Relaxed structures from a DFT study of interstitial Si near the interface of Si4O5N2 on Si(001)

They can include metastable forms and reference structures, such as a clean host or a free molecule. Learned potentials proposed many of the starting structures, and made any amorphous part.

A periodic cell (H6N22O54Si155, charge +3, net moment 1 μB), relaxed in r2SCAN:
237
Lattice="11.5491 0 0 0 11.5491 0 -0.5436 -0.5228 28.8671" pbc="T T T"
O 10.914 7.29 0.161
O 0.392 11.345 0.311
O 3.308 11.331 0.348
Si 9.293 3.847 0.544
Si 10.294 11.418 0.469
Si 2.195 3.551 0.625
O 5.159 6.021 0.592
Si 4.582 7.534 0.636
Si 4.955 11.267 0.595
Si 5.201 3.273 0.788
Si 9.462 7.444 0.977
Si 2.276 7.582 0.98
Si 1.841 11.351 1.11
Si 9.554 1.788 1.788
O 5.548 8.075 1.84
Si 9.541 9.575 1.935
Si 5.476 5.229 2.024
Si 1.788 5.525 2.005
Si 5.496 1.464 2.135
Si 1.829 1.834 2.231
Si 9.375 5.517 2.21
Si 5.537 9.662 2.287
Si 1.81 9.401 2.365
Si 7.594 1.714 3.245
Si 11.339 1.856 3.386
Si 7.393 5.596 3.398
Si 11.397 5.555 3.398
Si 7.621 9.652 3.377
Si 3.642 5.544 3.479
Si 11.323 9.46 3.484
Si 3.697 1.719 3.608
Si 3.675 9.564 3.721
Si 7.496 3.643 4.707
Si 7.507 7.607 4.682
Si 7.593 -0.07 4.805
Si 11.362 3.703 4.83
Si 3.7 7.501 4.848
Si 11.35 7.496 4.783
Si 11.352 11.444 4.761
Si 3.69 3.681 4.899
Si 3.642 11.44 5.037
Si 9.404 3.697 6.136
Si 1.732 7.525 6.149
Si 9.409 7.532 6.118
Si 1.658 -0.111 6.222
Si 9.478 -0.107 6.184
Si 1.727 3.676 6.198
Si 5.645 3.663 6.181
Si 5.644 7.54 6.152
Si 5.662 11.433 6.196
Si 9.44 1.798 7.548
Si 1.711 5.617 7.537
Si 5.66 5.612 7.518
Si 9.405 5.622 7.51
Si 1.696 9.47 7.493
Si 5.699 9.476 7.504
Si 9.462 9.475 7.495
Si 1.687 1.783 7.578
Si 5.638 1.769 7.57
Si 3.66 1.818 8.843
Si 3.682 5.558 8.832
Si 3.682 9.495 8.763
Si 7.535 1.766 8.935
Si 11.341 1.8 8.938
Si 7.531 5.623 8.934
Si 11.332 5.611 8.899
Si 7.571 9.488 8.915
Si 11.374 9.483 8.903
Si 3.744 7.482 10.226
Si 11.327 7.561 10.24
Si 7.531 -0.15 10.307
Si 3.739 -0.057 10.266
Si 11.324 -0.139 10.281
Si -0.191 3.698 10.294
Si 3.687 3.675 10.272
Si 7.521 3.685 10.268
Si 7.538 7.571 10.265
Si 2.659 9.476 10.986
Si 9.428 3.646 11.621
Si 1.762 3.658 11.625
Si 5.606 3.688 11.63
Si 9.447 7.597 11.64
Si 5.62 7.651 11.636
Si 5.604 -0.141 11.695
Si 9.44 -0.143 11.695
Si 1.67 -0.033 11.701
Si 1.658 7.421 11.665
Si 9.476 5.608 12.852
Si 5.54 5.684 12.864
Si 5.577 1.783 13.039
Si 9.44 1.771 13.065
Si 1.768 5.512 13.055
Si 5.607 9.527 13.123
Si 9.416 9.495 13.066
Si 1.759 1.834 13.151
Si 1.797 9.462 13.221
Si 7.519 5.78 14.064
Si -0.238 5.427 14.284
Si 7.49 1.731 14.409
Si 3.722 5.676 14.354
Si -0.231 9.418 14.443
Si -0.205 1.712 14.475
Si 3.707 1.823 14.484
Si 7.548 9.634 14.539
Si 3.751 9.464 14.6
Si 7.323 3.866 15.307
Si -0.125 7.354 15.552
Si 7.524 7.554 15.605
Si -0.183 -0.231 15.837
Si 3.619 3.815 15.791
Si 3.739 -0.087 15.863
Si -0.269 3.612 15.876
Si 3.738 7.469 15.924
Si 7.622 -0.007 16.081
Si 9.059 3.859 16.78
Si 5.63 4.449 16.84
Si 9.476 7.086 16.803
H 1.714 1.668 17.03
Si 5.791 6.801 16.982
Si 1.677 6.886 16.97
Si 1.744 0.169 17.064
Si 1.7 4.375 17.104
Si 5.589 -0.039 17.355
N 9.289 5.43 17.423
Si 9.677 -0.038 17.509
O 8.297 2.752 17.786
O 1.356 7.863 18.245
O 5.367 10.104 18.223
O 6.053 3.958 18.373
N 9.771 7.636 18.425
O 10.254 1.123 18.535
N 5.653 1.348 18.45
O 6.295 6.976 18.524
O 9.461 10.228 18.467
Si 6.905 2.596 18.642
O 1.986 3.695 18.566
Si 9.707 6.006 18.97
Si 1.849 -0.057 19.408
Si 9.381 8.934 19.446
O 11.146 5.445 19.456
N 3.567 -0.107 19.622
O 3.414 8.662 19.56
Si 4.43 9.931 19.574
Si 1.807 8.376 19.715
Si 4.543 1.318 19.823
Si 7.139 7.054 19.918
N 1.048 1.482 19.969
N 7.796 8.659 20.031
Si 10.869 1.324 20.054
O 7.415 2.312 20.134
Si 1.927 3.033 20.058
N 8.487 5.915 20.134
N 1.188 9.99 20.081
N 3.489 2.522 20.589
O 1.36 7.096 20.687
O 7.558 -0.307 20.811
Si 0.447 5.697 20.83
O 10.373 9.02 20.773
O 5.411 9.697 20.83
O 10.593 -0.012 20.909
O 10.144 2.508 20.891
O 1.325 4.291 20.983
H 6.133 6.818 20.951
Si 7.016 9.742 21.091
Si -0.11 10.194 21.203
Si 7.056 1.176 21.263
N 5.373 1.156 21.367
Si 9.014 5.638 21.746
N 10.748 5.864 22.032
H 2.907 0.524 22.102
Si 3.885 1.615 22.099
O 8.618 4.15 22.234
Si 9.258 2.672 22.27
O 8.013 1.64 22.476
O 8.098 6.696 22.56
O 7.324 9.275 22.621
O 0.527 10.38 22.687
Si 7.231 7.816 23.325
O 5.642 7.432 23.364
O 10.204 2.451 23.55
O 3.947 2.057 23.666
H 1.252 4.716 23.744
Si 10.964 6.16 23.721
O 10.804 7.745 24.07
Si 1.008 10.895 24.176
H 7.072 4.377 24.329
N 0.866 5.463 24.309
O 3.224 8.103 24.338
O 2.521 -0.074 24.373
O 9.651 5.53 24.46
O 0.067 0.563 24.65
Si 4.702 7.518 24.678
Si 3.579 1.035 24.919
Si 10.492 1.677 24.933
N 7.837 7.744 24.927
N 0.877 9.489 25.137
N 7.107 4.949 25.162
Si 8.385 6.08 25.312
Si 10.905 8.757 25.338
O 4.918 0.273 25.422
O 4.592 6.034 25.368
O 9.788 9.919 25.415
Si 2.195 8.508 25.545
O 9.204 0.935 25.583
N 5.38 8.623 25.817
O 10.991 2.799 25.972
Si 1.352 5.557 25.959
Si 7.063 8.832 26.031
N 7.276 10.553 26.018
O 3.026 1.939 26.147
Si 5.728 5.152 26.148
O 1.812 7.082 26.224
Si 8.903 11.025 26.212
O 2.474 4.473 26.401
Si 5.944 -0.076 26.637
O 10.871 7.923 26.723
O 2.955 9.381 26.668
N 5.094 3.674 26.78
N 8.866 6.147 26.944
Si 3.402 3.287 26.991
N 0.01 5.264 27.012
Si 4.456 9.107 27.158
O 6.508 1.298 27.296
Si -0.397 3.626 27.334
O 6.281 6.032 27.413
Si 10.455 6.515 27.416
O 7.449 8.384 27.556
O 9.235 11.024 27.813
Si 6.087 2.756 27.89
Si 7.616 6.794 27.928
N 5.103 10.548 27.876
O 0.715 2.825 28.19
O 4.392 7.91 28.232
O 9.899 3.603 28.329
O 7.424 3.459 28.471
H 1.202 7.32 28.501
N 3.192 2.984 28.724

A periodic cell (H6N22O54Si155, charge +4), relaxed in r2SCAN:
237
Lattice="11.5491 0 0 0 11.5491 0 -0.5436 -0.5228 28.8671" pbc="T T T"
O 10.919 7.289 0.163
O 0.397 11.348 0.33
O 3.315 11.336 0.366
Si 9.297 3.85 0.537
Si 10.298 11.422 0.469
Si 2.196 3.55 0.622
O 5.166 6.019 0.6
Si 4.592 7.535 0.636
Si 4.963 11.275 0.592
Si 5.198 3.268 0.779
Si 9.467 7.441 0.972
Si 2.284 7.58 0.977
Si 1.847 11.353 1.119
Si 9.561 1.795 1.801
O 5.557 8.079 1.842
Si 9.544 9.572 1.943
Si 5.48 5.223 2.027
Si 1.796 5.526 2.015
Si 5.501 1.471 2.147
Si 1.833 1.84 2.246
Si 9.387 5.515 2.215
Si 5.544 9.662 2.296
Si 1.817 9.394 2.373
Si 7.599 1.724 3.249
Si 11.346 1.859 3.399
Si 11.406 5.547 3.405
Si 7.402 5.581 3.396
Si 7.628 9.652 3.384
Si 3.648 5.536 3.485
Si 11.329 9.462 3.488
Si 3.701 1.718 3.619
Si 3.678 9.56 3.727
Si 7.5 3.644 4.73
Si 7.503 7.596 4.673
Si 7.592 -0.063 4.802
Si 11.362 7.495 4.788
Si 11.365 11.441 4.774
Si 3.7 3.68 4.916
Si 11.376 3.705 4.854
Si 3.709 7.495 4.855
Si 3.65 11.433 5.048
Si 9.405 7.508 6.101
Si 1.668 -0.097 6.24
Si 5.673 -0.108 6.2
Si 9.477 -0.089 6.177
Si 1.745 3.675 6.22
Si 5.649 3.663 6.205
Si 9.416 3.694 6.152
Si 1.741 7.51 6.16
Si 5.654 7.528 6.152
Si 9.378 9.47 7.439
Si 5.652 5.617 7.54
Si 9.413 5.623 7.526
Si 1.722 9.469 7.494
Si 5.701 9.473 7.482
Si 1.728 1.787 7.609
Si 5.637 1.766 7.591
Si 9.451 1.796 7.567
Si 1.745 5.616 7.564
Si 3.734 9.496 8.82
Si 3.685 1.773 8.905
Si 7.542 1.762 8.944
Si 11.365 1.801 8.94
Si 3.699 5.611 8.893
Si 7.535 5.626 8.941
Si 11.352 5.609 8.901
Si 7.547 9.486 8.924
Si 11.291 9.482 8.851
Si 7.53 -0.152 10.314
Si 3.705 -0.13 10.291
Si 11.341 -0.122 10.312
Si -0.18 3.696 10.304
Si 3.693 3.68 10.272
Si 7.522 3.685 10.273
Si 11.343 7.543 10.274
Si 3.702 7.555 10.259
Si 7.532 7.571 10.273
Si 1.747 9.475 10.295
Si 9.432 3.643 11.622
Si 1.772 3.656 11.63
Si 5.607 3.69 11.637
Si 5.609 7.665 11.644
Si 5.594 -0.157 11.697
Si 9.438 -0.157 11.708
Si 1.748 7.476 11.725
Si 9.443 7.609 11.656
Si 1.767 -0.092 11.754
Si 9.482 5.606 12.849
Si 5.534 5.69 12.863
Si 5.57 1.777 13.034
Si 1.76 5.508 13.047
Si 1.75 1.833 13.143
Si 9.445 1.767 13.066
Si 1.811 9.461 13.141
Si 5.628 9.527 13.137
Si 9.443 9.495 13.094
Si 7.521 5.782 14.063
Si -0.236 5.43 14.289
Si 7.488 1.724 14.407
Si 3.715 5.676 14.353
Si -0.171 9.42 14.431
Si -0.204 1.708 14.482
Si 3.699 1.818 14.481
Si 7.562 9.633 14.549
Si 3.741 9.465 14.569
Si 7.32 3.862 15.298
Si -0.119 7.361 15.549
Si 7.529 7.553 15.607
Si -0.174 -0.239 15.835
Si 3.618 3.811 15.783
Si 3.736 -0.095 15.852
Si -0.265 3.614 15.869
Si 3.735 7.476 15.91
Si 7.625 -0.008 16.083
Si 9.058 3.859 16.783
Si 5.632 4.452 16.836
Si 9.485 7.087 16.806
H 1.72 1.672 17.026
Si 5.787 6.809 16.982
Si 1.68 6.889 16.97
Si 1.749 0.173 17.066
Si 1.705 4.377 17.108
Si 5.586 -0.04 17.354
N 9.29 5.429 17.419
Si 9.688 -0.041 17.513
O 8.295 2.751 17.779
O 1.357 7.867 18.241
O 5.365 10.103 18.218
N 5.651 1.349 18.444
O 6.057 3.958 18.365
N 9.773 7.634 18.426
O 10.256 1.124 18.534
O 6.294 6.976 18.521
O 9.463 10.224 18.464
Si 6.904 2.594 18.64
O 1.99 3.693 18.563
Si 9.705 6.005 18.973
Si 1.851 -0.057 19.41
Si 9.382 8.933 19.448
O 11.144 5.441 19.453
N 3.568 -0.108 19.621
O 3.415 8.661 19.557
Si 4.43 9.93 19.573
Si 1.807 8.376 19.714
Si 4.543 1.318 19.823
Si 7.137 7.055 19.919
N 1.05 1.482 19.968
N 7.796 8.657 20.03
Si 10.871 1.325 20.056
O 7.416 2.311 20.129
Si 1.929 3.033 20.059
N 8.483 5.913 20.133
N 1.188 9.991 20.079
N 3.491 2.523 20.588
O 1.358 7.095 20.682
O 7.56 -0.307 20.806
Si 0.447 5.696 20.827
O 10.374 9.02 20.773
O 5.413 9.696 20.828
O 10.595 -0.012 20.908
O 10.145 2.509 20.89
O 1.326 4.291 20.98
H 6.129 6.819 20.95
Si 7.018 9.743 21.09
Si -0.109 10.193 21.203
Si 7.058 1.175 21.262
N 5.376 1.156 21.365
Si 9.013 5.636 21.746
N 10.748 5.864 22.029
H 2.908 0.527 22.104
Si 3.889 1.617 22.099
O 8.617 4.15 22.236
Si 9.259 2.672 22.269
O 8.015 1.639 22.474
O 8.1 6.695 22.561
O 7.327 9.276 22.62
O 0.53 10.376 22.686
Si 7.234 7.818 23.324
O 5.645 7.434 23.367
O 10.206 2.453 23.549
O 3.953 2.056 23.667
H 1.26 4.722 23.741
Si 10.967 6.161 23.718
O 10.806 7.744 24.073
Si 1.012 10.893 24.173
H 7.072 4.38 24.33
N 0.869 5.464 24.308
O 3.227 8.108 24.343
O 2.526 -0.078 24.374
O 9.656 5.53 24.462
O 0.071 0.561 24.647
Si 4.705 7.522 24.678
Si 3.583 1.033 24.916
Si 10.499 1.677 24.928
N 7.84 7.745 24.928
N 0.88 9.49 25.14
N 7.111 4.949 25.165
Si 8.389 6.08 25.309
Si 10.909 8.758 25.338
O 4.921 0.273 25.425
O 4.594 6.039 25.373
O 9.792 9.92 25.42
Si 2.197 8.509 25.549
O 9.212 0.94 25.589
N 5.384 8.626 25.82
O 11.006 2.798 25.968
Si 1.354 5.559 25.956
Si 7.069 8.833 26.031
N 7.283 10.555 26.024
O 3.03 1.935 26.148
Si 5.731 5.156 26.148
O 1.815 7.083 26.229
Si 8.91 11.029 26.211
O 2.474 4.473 26.403
Si 5.951 -0.073 26.634
O 10.874 7.926 26.727
O 2.956 9.38 26.678
N 5.096 3.678 26.782
N 8.869 6.147 26.944
Si 3.404 3.286 26.981
N 0.013 5.264 27.014
Si 4.46 9.109 27.158
O 6.516 1.3 27.298
Si -0.396 3.627 27.326
O 6.283 6.031 27.419
Si 10.458 6.516 27.412
O 7.453 8.386 27.559
O 9.241 11.03 27.818
Si 6.088 2.756 27.884
Si 7.619 6.795 27.924
N 5.107 10.553 27.879
O 0.704 2.825 28.202
O 4.401 7.918 28.24
O 9.891 3.599 28.313
O 7.415 3.461 28.49
H 1.204 7.321 28.503
N 3.189 2.982 28.723

A periodic cell (H6N22O54Si155, charge +4), relaxed in r2SCAN:
237
Lattice="11.5491 0 0 0 11.5491 0 -0.5436 -0.5228 28.8671" pbc="T T T"
O 10.91 7.293 0.161
O 0.388 11.348 0.331
O 3.307 11.338 0.37
Si 9.287 3.853 0.539
Si 10.288 11.423 0.469
Si 2.19 3.551 0.621
O 5.161 6.021 0.601
Si 4.587 7.537 0.635
Si 4.956 11.28 0.592
Si 5.194 3.272 0.778
Si 9.457 7.446 0.97
Si 2.278 7.581 0.976
Si 1.837 11.355 1.119
Si 9.55 1.795 1.799
O 5.557 8.085 1.834
Si 9.532 9.574 1.945
Si 5.476 5.229 2.03
Si 1.787 5.528 2.017
Si 5.497 1.475 2.148
Si 1.824 1.844 2.247
Si 9.373 5.522 2.215
Si 5.538 9.664 2.3
Si 1.806 9.393 2.374
Si 7.594 1.717 3.255
Si 11.335 1.857 3.395
Si 7.394 5.595 3.404
Si 11.394 5.553 3.401
Si 7.62 9.655 3.39
Si 3.64 5.538 3.484
Si 11.317 9.466 3.487
Si 3.695 1.718 3.615
Si 3.668 9.561 3.726
Si 7.501 3.647 4.72
Si 7.499 7.607 4.69
Si 7.587 -0.068 4.816
Si 11.362 3.707 4.843
Si 11.356 7.497 4.79
Si 11.356 11.442 4.776
Si 3.692 3.681 4.912
Si 3.701 7.496 4.857
Si 3.643 11.434 5.047
Si 9.409 3.697 6.149
Si 9.405 7.531 6.113
Si 9.473 -0.101 6.187
Si 1.729 3.675 6.206
Si 5.65 3.665 6.187
Si 1.734 7.53 6.16
Si 5.64 7.551 6.163
Si 1.661 11.433 6.238
Si 5.659 11.425 6.208
Si 1.72 5.618 7.544
Si 5.656 5.616 7.519
Si 9.418 5.628 7.517
Si 1.7 9.469 7.519
Si 5.635 9.479 7.533
Si 9.448 9.476 7.483
Si 1.699 1.783 7.588
Si 5.64 1.77 7.57
Si 9.452 1.796 7.56
Si 3.676 1.824 8.85
Si 3.691 5.561 8.841
Si 3.654 9.489 8.842
Si 7.537 1.769 8.933
Si 11.354 1.788 8.948
Si 7.534 5.625 8.927
Si 11.344 5.625 8.908
Si 7.549 9.488 8.89
Si 11.347 9.483 8.887
Si 3.654 -0.091 10.233
Si 3.656 7.516 10.201
Si 7.56 7.58 10.247
Si 11.355 7.582 10.244
Si 7.552 -0.159 10.291
Si 11.352 -0.16 10.283
Si -0.183 3.699 10.286
Si 3.675 3.679 10.269
Si 7.521 3.688 10.266
Si 9.432 3.649 11.612
Si 1.757 3.662 11.629
Si 5.599 3.686 11.617
Si 5.628 7.614 11.605
Si 9.463 7.602 11.635
Si 1.716 -0.125 11.69
Si 5.608 -0.119 11.659
Si 9.458 -0.143 11.69
Si 1.706 7.523 11.653
Si 3.717 9.49 11.72
Si 9.475 5.612 12.841
Si 5.52 5.671 12.874
Si 5.562 1.786 13.045
Si 1.745 5.569 12.986
Si 1.74 1.784 13.085
Si 9.443 1.773 13.055
Si 1.715 9.462 13.131
Si 9.442 9.499 13.064
Si 5.701 9.522 13.172
Si 7.514 5.784 14.049
Si -0.231 5.434 14.263
Si 3.678 5.674 14.331
Si 7.492 1.732 14.398
Si -0.195 1.716 14.457
Si 3.668 1.824 14.458
Si -0.235 9.423 14.484
Si 3.708 9.462 14.585
Si 7.634 9.647 14.604
Si 7.316 3.87 15.293
Si -0.136 7.347 15.552
Si 7.521 7.541 15.607
Si -0.189 -0.211 15.839
Si 3.733 -0.077 15.844
Si 3.601 3.814 15.77
Si -0.271 3.617 15.853
Si 3.723 7.457 15.907
Si 7.632 0.02 16.099
Si 9.055 3.858 16.773
Si 5.618 4.449 16.821
Si 9.475 7.076 16.807
H 1.729 1.669 17.021
Si 5.779 6.806 16.98
Si 1.663 6.886 16.97
Si 1.743 0.169 17.064
Si 1.692 4.373 17.1
Si 5.582 -0.038 17.352
N 9.282 5.424 17.424
Si 9.687 -0.027 17.524
O 8.285 2.748 17.768
O 1.35 7.869 18.239
O 5.356 10.105 18.21
N 5.643 1.351 18.44
O 6.043 3.958 18.352
N 9.763 7.633 18.424
O 10.247 1.136 18.547
O 6.287 6.976 18.518
O 9.466 10.228 18.462
Si 6.896 2.599 18.632
O 1.979 3.693 18.557
Si 9.697 6.003 18.973
Si 1.845 -0.054 19.411
Si 9.377 8.935 19.444
O 11.138 5.445 19.454
N 3.562 -0.105 19.616
O 3.408 8.664 19.553
Si 4.423 9.933 19.569
Si 1.801 8.379 19.712
Si 4.536 1.321 19.82
Si 7.131 7.059 19.916
N 1.046 1.484 19.968
N 7.79 8.663 20.024
Si 10.867 1.33 20.067
O 7.408 2.318 20.122
Si 1.924 3.037 20.056
N 8.475 5.917 20.134
N 1.182 9.993 20.078
N 3.486 2.527 20.584
O 1.352 7.099 20.681
O 7.554 -0.301 20.8
Si 0.44 5.699 20.828
O 10.369 9.022 20.769
O 5.409 9.701 20.821
O 10.59 -0.009 20.914
O 10.143 2.516 20.899
H 6.122 6.827 20.947
O 1.321 4.294 20.977
Si 7.013 9.749 21.085
Si -0.115 10.194 21.203
Si 7.052 1.181 21.256
N 5.37 1.159 21.36
Si 9.005 5.642 21.747
N 10.742 5.867 22.03
H 2.903 0.531 22.1
Si 3.883 1.621 22.096
O 8.607 4.156 22.236
Si 9.251 2.679 22.273
O 8.007 1.644 22.47
O 8.092 6.703 22.559
O 7.321 9.282 22.615
O 0.525 10.376 22.686
Si 7.225 7.825 23.322
O 5.637 7.442 23.364
O 10.192 2.462 23.556
O 3.947 2.059 23.665
H 1.245 4.716 23.746
Si 10.96 6.164 23.718
O 10.801 7.748 24.073
Si 1.003 10.897 24.173
H 7.064 4.385 24.326
N 0.862 5.466 24.308
O 3.218 8.112 24.341
O 2.516 -0.071 24.372
O 9.647 5.535 24.459
O 0.059 0.566 24.642
Si 4.696 7.527 24.675
Si 3.574 1.037 24.914
Si 10.489 1.681 24.931
N 7.832 7.75 24.925
N 0.871 9.496 25.141
N 7.102 4.954 25.162
Si 8.38 6.085 25.307
Si 10.9 8.762 25.338
O 4.911 0.276 25.425
O 4.586 6.043 25.368
O 9.783 9.923 25.417
Si 2.188 8.514 25.548
O 9.202 0.942 25.591
N 5.375 8.63 25.818
O 10.996 2.799 25.973
Si 1.346 5.563 25.957
Si 7.059 8.836 26.03
N 7.274 10.558 26.022
O 3.022 1.941 26.145
Si 5.723 5.16 26.144
O 1.806 7.088 26.227
Si 8.901 11.03 26.211
O 2.467 4.478 26.405
Si 5.942 -0.07 26.634
O 10.865 7.93 26.726
O 2.947 9.386 26.676
N 5.088 3.682 26.779
N 8.86 6.151 26.942
Si 3.397 3.29 26.98
N 0.005 5.268 27.014
Si 4.45 9.112 27.156
O 6.506 1.303 27.296
Si -0.404 3.632 27.33
O 6.274 6.035 27.416
Si 10.449 6.52 27.412
O 7.443 8.389 27.557
O 9.233 11.028 27.816
Si 6.082 2.761 27.882
Si 7.61 6.799 27.922
N 5.098 10.555 27.879
O 0.701 2.829 28.199
O 4.389 7.918 28.236
O 9.889 3.605 28.324
O 7.411 3.465 28.482
H 1.198 7.32 28.501
N 3.185 2.984 28.724

A periodic cell (H6N22O54Si155, charge +2), relaxed in r2SCAN:
237
Lattice="11.5491 0 0 0 11.5491 0 -0.5436 -0.5228 28.8671" pbc="T T T"
O 10.924 7.296 0.152
O 3.317 11.329 0.304
O 0.407 11.354 0.28
Si 9.306 3.85 0.546
Si 10.313 11.422 0.468
Si 2.208 3.56 0.629
O 5.162 6.027 0.57
Si 4.583 7.538 0.628
Si 4.959 11.255 0.595
Si 5.209 3.284 0.799
Si 9.476 7.45 0.98
Si 2.281 7.59 0.979
Si 1.858 11.354 1.092
Si 9.57 1.792 1.782
O 5.548 8.068 1.834
Si 9.56 9.584 1.928
Si 5.481 5.236 2.009
Si 1.8 5.531 1.989
Si 5.495 1.458 2.108
Si 1.849 1.829 2.205
Si 9.384 5.52 2.207
Si 1.827 9.422 2.346
Si 5.54 9.665 2.257
Si 7.591 1.723 3.228
Si 11.364 1.861 3.377
Si 7.395 5.609 3.389
Si 11.413 5.562 3.394
Si 7.625 9.657 3.354
Si 3.655 5.564 3.473
Si 11.347 9.458 3.478
Si 3.707 1.726 3.6
Si 3.694 9.572 3.709
Si 7.499 3.65 4.697
Si 7.503 7.616 4.667
Si 11.372 11.45 4.746
Si 7.587 -0.062 4.782
Si 11.388 3.705 4.822
Si 3.703 7.517 4.838
Si 11.362 7.502 4.775
Si 3.705 3.69 4.88
Si 3.646 11.451 5.022
Si 9.483 -0.098 6.149
Si 9.419 3.695 6.115
Si 1.741 7.537 6.149
Si 9.412 7.536 6.094
Si 5.645 7.561 6.146
Si 1.672 -0.109 6.221
Si 1.754 3.682 6.2
Si 5.648 3.672 6.18
Si 5.664 11.431 6.186
Si 9.458 1.796 7.532
Si 1.745 5.632 7.537
Si 5.655 5.631 7.511
Si 9.421 5.624 7.483
Si 1.711 9.475 7.498
Si 5.627 9.483 7.513
Si 9.452 9.486 7.459
Si 1.726 1.785 7.58
Si 5.632 1.769 7.559
Si 3.655 9.525 8.83
Si 3.684 1.757 8.88
Si 7.542 1.761 8.906
Si 11.365 1.785 8.921
Si 3.702 5.614 8.872
Si 7.544 5.609 8.898
Si 11.349 5.611 8.873
Si 7.55 9.513 8.863
Si 11.357 9.507 8.859
Si 3.687 3.673 10.23
Si 7.535 3.68 10.246
Si 3.665 7.602 10.184
Si 7.623 7.58 10.187
Si 11.306 7.583 10.18
Si -0.182 -0.15 10.279
Si 3.663 -0.152 10.255
Si 7.54 -0.152 10.29
Si -0.184 3.696 10.263
Si 5.672 7.663 11.536
Si 1.76 -0.131 11.642
Si 5.573 -0.135 11.62
Si 1.769 3.647 11.593
Si 9.439 3.641 11.599
Si 5.603 3.659 11.587
Si 1.675 7.569 11.591
Si 9.473 7.61 11.632
Si 9.461 -0.141 11.664
Si 9.489 5.608 12.823
Si 5.587 5.655 12.836
Si 1.725 5.556 12.949
Si 5.58 1.761 13.014
Si 9.449 1.767 13.045
Si 3.707 7.623 12.973
Si 1.739 1.77 13.053
Si 1.749 9.527 13.063
Si 9.448 9.511 13.055
Si 5.661 9.575 13.102
Si 7.547 5.794 14.057
Si -0.229 5.437 14.262
Si 3.7 5.59 14.346
Si -0.185 1.711 14.436
Si 7.493 1.732 14.379
Si 3.678 1.816 14.412
Si -0.18 9.426 14.415
Si 7.583 9.644 14.536
Si 3.706 9.532 14.569
Si 7.334 3.865 15.284
Si -0.128 7.366 15.527
Si 7.542 7.565 15.597
Si -0.182 -0.226 15.813
Si -0.268 3.606 15.841
Si 3.615 3.743 15.813
Si 3.74 -0.026 15.869
Si 3.74 7.466 15.908
Si 7.634 0.009 16.07
Si 9.069 3.867 16.759
Si 5.64 4.442 16.813
Si 9.493 7.09 16.794
Si 1.663 6.879 16.945
H 1.703 1.68 17.029
Si 5.81 6.798 16.963
Si 1.732 0.18 17.055
Si 1.687 4.365 17.09
Si 5.605 -0.028 17.34
N 9.296 5.435 17.412
Si 9.694 -0.034 17.495
O 8.306 2.76 17.771
O 1.375 7.866 18.221
O 5.37 10.112 18.199
N 5.664 1.355 18.44
O 6.06 3.962 18.351
N 9.786 7.638 18.418
O 10.261 1.128 18.527
O 6.309 6.972 18.506
O 9.476 10.231 18.455
Si 6.917 2.604 18.627
O 1.985 3.702 18.556
Si 9.714 6.007 18.959
Si 1.856 -0.052 19.395
O 11.154 5.444 19.446
Si 9.394 8.938 19.434
O 3.424 8.668 19.539
N 3.575 -0.101 19.607
Si 4.438 9.939 19.555
Si 1.816 8.379 19.695
Si 4.551 1.324 19.812
Si 7.151 7.058 19.905
Si 10.876 1.327 20.046
N 1.056 1.486 19.96
Si 1.934 3.037 20.05
N 7.805 8.664 20.014
O 7.424 2.322 20.12
N 8.495 5.917 20.122
N 1.197 9.992 20.065
N 3.498 2.528 20.576
O 1.369 7.099 20.665
O 7.566 -0.3 20.793
Si 0.453 5.7 20.821
O 10.384 9.024 20.762
O 5.422 9.703 20.808
O 10.603 -0.011 20.896
O 10.154 2.51 20.886
H 6.136 6.825 20.931
O 1.333 4.294 20.973
Si 7.027 9.747 21.076
Si 7.066 1.183 21.249
Si -0.098 10.197 21.195
N 5.384 1.162 21.352
Si 9.022 5.646 21.74
N 10.757 5.873 22.021
H 2.919 0.527 22.087
Si 3.896 1.619 22.091
O 8.627 4.155 22.22
Si 9.269 2.678 22.266
O 8.022 1.645 22.462
O 8.102 6.71 22.535
O 7.332 9.281 22.605
O 0.546 10.389 22.672
Si 7.239 7.824 23.319
O 5.652 7.439 23.351
O 10.21 2.459 23.546
O 3.96 2.062 23.653
Si 10.973 6.168 23.715
H 1.21 4.674 23.758
O 10.819 7.753 24.06
Si 1.022 10.903 24.169
H 7.085 4.379 24.325
N 0.873 5.463 24.295
O 3.237 8.104 24.32
O 2.533 -0.061 24.359
O 9.649 5.541 24.435
O 0.076 0.572 24.631
Si 4.715 7.521 24.672
Si 3.593 1.044 24.918
Si 10.503 1.683 24.934
N 7.849 7.753 24.914
N 0.89 9.495 25.121
N 7.117 4.957 25.152
Si 8.393 6.087 25.308
Si 10.917 8.765 25.333
O 4.932 0.28 25.409
O 4.606 6.035 25.355
O 9.801 9.928 25.406
Si 2.209 8.512 25.53
O 9.216 0.937 25.575
N 5.391 8.626 25.806
O 11.003 2.808 25.966
Si 1.361 5.557 25.952
Si 7.072 8.839 26.025
N 7.286 10.56 26.005
O 3.036 1.951 26.134
Si 5.739 5.152 26.146
O 1.818 7.086 26.198
Si 8.912 11.029 26.214
O 2.487 4.476 26.381
Si 5.951 -0.072 26.637
O 2.971 9.385 26.646
O 10.885 7.927 26.711
N 5.106 3.678 26.774
N 8.88 6.156 26.933
Si 3.413 3.295 26.997
N 0.019 5.268 27.001
Si 4.468 9.11 27.154
O 6.512 1.305 27.287
Si -0.384 3.63 27.337
O 6.299 6.041 27.399
Si 10.469 6.52 27.412
O 7.465 8.388 27.544
O 9.239 11.027 27.809
Si 6.094 2.761 27.901
Si 7.631 6.8 27.928
N 5.116 10.548 27.864
O 0.732 2.833 28.182
O 4.398 7.903 28.212
O 9.908 3.612 28.32
O 7.441 3.461 28.459
H 1.214 7.321 28.496
N 3.203 2.994 28.715
